First-principles data

r²SCAN+rVV10 run on MgYKCl6 (P-31c, #163) finished: mn* parallel to the (001) plane = 2.4 mₑ, conduction-band effective mass along c = 20 mₑ
r²SCAN+U+rVV10 run on MnNaI3 (P2_1/m, #11) finished: electron effective mass me* along the b direction = 0.54 mₑ